compound & case & functional & remark & result \\
\hline
CH$_{2}$NCH on Si-terminated tetragonal WSi$_{2}$(112) & - & optB88-vdW//rev-vdW-DF2 & the same calculation in rev-vdW-DF2 missed its lab check & formation energy taking CH$_{4}$(g), NH$_{3}$(g) and H$_{2}$(g) as reference states 2.21 eV \\
atomic O adsorbed on Mo(110) precovered with 7.1 CO per nm² & 1.12 nm² cell & optB88-vdW//rev-vdW-DF2 & the same calculation in rev-vdW-DF2 missed its lab check on clean surfaces & ΔE$_{f}$ [H$_{2}$O(g)/H$_{2}$(g) reference] -1.73 eV; adsorption energy difference from the bare surface (positive if weaker) 0.18 eV \\
interstitial O in amorphous In-Ga-Zn oxide (In:Ga:Zn = 1:3:2) & at a site where it rests at charge 0 as a peroxide ion, with O bonded to Ga at 1.87 Å, Zn at 2.03 Å, and O bonded to Zn at 2.13 Å, In at 2.20 Å, Fermi level at the conduction band minimum, against ½O2 & r2SCAN & a learned potential made the glass; not checked against measurements, and a related check on crystals missed; one site in one model & E$_{f}$ (q = -2) -1.04 eV \\
a-InGaZnO (In:Ga:Zn = 1:4:1) with one O atom replaced by F & relative to half a molecule each of F$_{2}$ and O$_{2}$, electron chemical potential at the CBM, O site originally bonded to Ga at 1.83, 1.92 and 2.15 Å & HSE06 (relaxed in HSE06) & a learned potential made the glass; not checked against measurements; one site in one model & E$_{f}$ (q = +1) -0.13 eV; E$_{f}$ (q = -1) 0.57 eV \\
vacant Si site near the interface between a pseudomorphic Si$_{0.75}$Ge$_{0.25}$ layer and its Si(001) substrate & 4.8 Å into the Si from interface 1, at a site bonded to 4 Si, Fermi level at the VBM of Si0.75Ge0.25, against Si & HSE06 & one site in one model; not checked against measurements & E$_{f}$ (q = +2) 4.48 eV; E$_{f}$ (q = +1) 4.30 eV; E$_{f}$ (q = 0) 4.20 eV; E$_{f}$ (q = -1) 4.67 eV; E$_{f}$ (q = -2) 5.29 eV \\
CHCHCHCHCHCHCC adsorbed on Cu(111) & - & r2SCAN+rVV10//rev-vdW-DF2 & the same calculation in rev-vdW-DF2 missed its lab check & ΔE$_{f}$ [CH$_{4}$(g)/H$_{2}$(g) reference] 11.67 eV \\
Cl on O's site in amorphous In-Ga-Zn oxide (In:Ga:Zn = 3:2:1) & at an O site originally bonded to Zn at 2.01 Å, In at 2.04 Å, In at 2.10 Å, Fermi level at the conduction band minimum, against ½Cl2 and ½O2 & HISS & a learned potential made the glass; not checked against measurements; one site in one model; the ion has left its site, so it's more like an interstitial near a neutral vacancy & E$_{f}$ (q = -1) 2.41 eV \\
N on O's site in amorphous In-Ga oxide (In:Ga = 1:5) & at an O site originally bonded to Ga at 1.85 Å, Ga at 1.90 Å, Ga at 1.91 Å, Fermi level at the conduction band minimum, against ½N2 and ½O2 & HSE06 & a learned potential made the glass; not checked against measurements, and a related check on crystals missed; one site in one model & E$_{f}$ (q = +1) 5.78 eV; E$_{f}$ (q = -1) 2.53 eV \\
atomic N adsorbed on Ru(0001) precovered with 3.9 CN per nm² & 1.02 nm² cell & RPBE//rev-vdW-DF2 & the same calculation in rev-vdW-DF2 missed its lab check on clean surfaces & ΔE$_{f}$ [NH$_{3}$(g)/H$_{2}$(g) reference] 0.53 eV; adsorption energy difference from the bare surface (positive if weaker) 0.48 eV \\
F dopant at the O site of amorphous In-Zn-O with cation ratio In:Zn = 1:5 & oxygen position formerly bound to four zinc atoms at 1.95, 1.96, 1.96 and 2.01 Å, Fermi level at the bottom of the conduction band, relative to half a molecule each of F$_{2}$ and O$_{2}$ & HSE06 (relaxed in HSE06) & a learned potential made the glass; not checked against measurements; one site in one model & E$_{f}$ (q = +1) -0.81 eV \\
dmap adsorbed on Ni/Si-terminated NiSi(010) (axes b < a < c) & dmap: 1-dimethylamino-2-propoxide & optB88-vdW//rev-vdW-DF2 & the same calculation in rev-vdW-DF2 missed its lab check & E$_{form}$ using CH$_{4}$, H$_{2}$O, NH$_{3}$ and H$_{2}$ gases as references 2.19 eV \\
CH3N(CH3)CH2CHN(CH)CH3 adsorbed on Al/Co-terminated CoAl(110) & - & RPBE//rev-vdW-DF2 & the same calculation in rev-vdW-DF2 missed its lab check & formation energy taking CH$_{4}$(g), NH$_{3}$(g) and H$_{2}$(g) as reference states 8.07 eV \\
C2 on Co/Si-terminated CoSi(100) with 15.4 preadsorbed Si atoms per nm² & in-plane cell area 1.17 nm² & r2SCAN+rVV10//rev-vdW-DF2 & the same calculation in rev-vdW-DF2 missed its lab check on clean surfaces; the surface itself rearranges; the slab's lower magnetic state isn't used & ΔE$_{f}$ [CH$_{4}$(g)/H$_{2}$(g) reference] 3.91 eV; adsorption energy difference from the bare surface (positive if weaker) -0.22 eV \\
SiHN(CH3)2 adsorbed on Si-terminated NbSi2(10-12) & - & RPBE//rev-vdW-DF2 & the same calculation in rev-vdW-DF2 missed its lab check & E$_{form}$ using CH$_{4}$, NH$_{3}$, SiH$_{4}$ and H$_{2}$ gases as references 1.67 eV \\
H adatom on the Rh(111) surface with an initial CH$_{2}$CHCH$_{2}$ areal density of 3.0 nm⁻² & in-plane cell area 1.01 nm² & RPBE//rev-vdW-DF2 & the same calculation in rev-vdW-DF2 missed its lab check on clean surfaces & H$_{2}$(g)-referenced formation energy -0.31 eV; adsorption energy difference from the bare surface (positive if weaker) 0.06 eV \\
an O vacancy near the interface of HfO2/SiO2 on Si(001) & 0.1 Å into the amorphous SiO2 from interface 1, the upper (001) face of Si against SiO2, at a site bonded to 2 Si, Fermi level at the VBM of Si, against O2 molecules & r2SCAN & one site in one model; a lower electronic state wasn't relaxed; not checked against measurements & E$_{f}$ (q = -2) 8.55 eV \\
CH3N(CH2)CH2CH2N(CH3)CH3 adsorbed on Si-terminated CoSi2(111) & - & r2SCAN+rVV10//rev-vdW-DF2 & the same calculation in rev-vdW-DF2 missed its lab check & formation energy taking CH$_{4}$(g), NH$_{3}$(g) and H$_{2}$(g) as reference states 5.20 eV \\
SiHI adsorbed on Si-terminated hexagonal MoSi2(10-11) & - & rev-vdW-DF2 & this method missed its lab check; the surface itself rearranges; some starts fell apart, so it may be short-lived & formation energy taking SiH$_{4}$(g), HI(g) and H$_{2}$(g) as reference states -1.84 eV \\
interstitial oxygen in low-density amorphous InGaZnO$_{4}$ (5.53 g/cm³) & at a site where it rests at charge 0 as a peroxide ion, with O bonded to Zn at 2.00 Å, Ga at 2.05 Å, In at 2.38 Å, and O bonded to Zn at 1.97 Å, Zn at 2.11 Å, Fermi level at the conduction band minimum, against ½O2 & HSE06 (relaxed in HSE06) & a learned potential made the glass; not checked against measurements, and a related check on crystals missed; one site in one model; includes a lasting rearrangement of the glass & E$_{f}$ (q = -2) -1.20 eV \\
an O vacancy near the interface of SiO2 on GaN(1-100) & 5.4 Å into the amorphous SiO2 from interface 2, at a site bonded to 2 Si, Fermi level at the VBM of GaN, against O2 molecules & HISS & one site in one model; not checked against measurements & E$_{f}$ (q = +2) 3.85 eV; E$_{f}$ (q = +1) 5.18 eV; E$_{f}$ (q = 0) 5.87 eV \\
Ti(cyclo[CCHCHCHCH])(N(CH3)2)3 adsorbed on Si-terminated TiSi(210) (axes b < c < a) & - & r2SCAN+rVV10//rev-vdW-DF2 & the same calculation in rev-vdW-DF2 missed its lab check & formation energy referenced to solid Ti and gas-phase CH$_{4}$, NH$_{3}$ and H$_{2}$ 8.57 eV \\
F on O's site in amorphous In-Zn oxide (In:Zn = 1:1) & at an O site originally bonded to Zn at 1.96 Å, In at 2.02 Å, In at 2.14 Å, Fermi level at the conduction band minimum, against ½F2 and ½O2 & r2SCAN & a learned potential made the glass; not checked against measurements; one site in one model & E$_{f}$ (q = +1) -1.60 eV \\
NH2 adsorbed on Si-terminated PtSi(011) (axes b < a < c) & - & rev-vdW-DF2 & this method missed its lab check & ΔE$_{f}$ [NH$_{3}$(g)/H$_{2}$(g) reference] -1.15 eV \\
N on O's site in amorphous Ga-Zn oxide (Ga:Zn = 1:1) & at an O site originally bonded to Ga at 1.84 Å, Ga at 1.86 Å, Zn at 1.94 Å, Fermi level at the conduction band minimum, against ½N2 and ½O2 & HSE06 & a learned potential made the glass; not checked against measurements, and a related check on crystals missed; one site in one model & E$_{f}$ (q = +1) 5.96 eV; E$_{f}$ (q = -1) 3.74 eV \\